DFT results

Compound  Case  Method  Highest occupied level of the slab relative to the vacuum level after the reaction and removal of any gaseous product [eV]  Lowest unoccupied energy level of the product slab with respect to vacuum, without any gaseous by-product [eV]  μ<sub>after</sub> − μ<sub>before</sub> for the surface in this step (per cell, outward component, without any gaseous product) [e Å]
α-cristobalite SiO<sub>2</sub>(101) with a single-silanol density of 4.9 nm⁻²  reaction O-SiH3* + glycol → O-SiH2(OCH2CH2OH)* + H2 (co-reactant's ligand exchange; following O-H* + SiH3(NiPr2) → O-SiH3* + HNiPr2; the grafted Si is bonded to one O of the surface), 1.63 nm² surface cell  r2SCAN+rVV10  -7.43  -0.97  0.48